First-principles data

Li<sub>2</sub>MgBr<sub>4</sub> (space group Cmmm, No. 65); r2SCAN meta-GGA; Fröhlich coupling constant α for electrons 2.37; binding energy of the electron polaron 92 meV; electron polaron effective mass 0.53 m₀; hole polaron coupling constant (Froehlich alpha) 6.90; average LO phonon energy 38 meV